[ωB97M-V//ωB97X-D3(BJ)] gaseous LaCp2, name: bis(cyclopentadienyl)lanthanum: contribution of lanthanum 5d atomic orbitals to the molecular orbital that loses an electron on vertical ionization = 61 %, contribution of lanthanum 6s atomic orbitals to the molecular orbital that loses an electron on vertical ionization = 26 %, contribution of carbon 2p atomic orbitals to the molecular orbital that loses an electron on vertical ionization = 7 %, fraction of the vertically ionized orbital outside the occupied free-atom shells = 6 %, rms radius of the hole orbital for vertical ionization = 2.2 angstrom